crystal & space group & case & method & result \\
\hline
orthorhombic NbSe$_5$ & Cmcm & - & r2SCAN, from the optical spectrum & Drude plasma energy ħω_p 3.44 eV \\
monoclinic SrMgB$_2$O$_5$ & P2$_1$/c & - & HSE06 hybrid DFT & theoretical E$_g$ 6.62 eV \\
La3InTe6 & Cmc21 & - & r2SCAN+rVV10, averaged at 300 K & average hole effective mass 0.55 m₀ \\
orthorhombic K$_3$In$_4$Bi$_4$ & Immm & (103)-oriented surface & r2SCAN+rVV10 & E$_{surf}$ 0.43 J m⁻² \\